Calculated properties

hcp Sc (P63/mmc), at 1.5 GPa by PBE -> DOS near EF (about ±0.2 eV) 1.964 states/eV per atom, mean Fermi velocity ⟨vF⟩ 2.372 10⁵ m/s
α-Sn (Fd-3m) by rSCAN -> DOS near EF (about ±0.2 eV) 0.025 states/eV per atom
Be2LiBO3F2 (No. 155) by HSE06@PBE -> calculated Eg (direct) 8.075 eV
AlGaBN3 (No. 156), at 9 GPa by PW91 -> calculated Eg (direct) 3.785 eV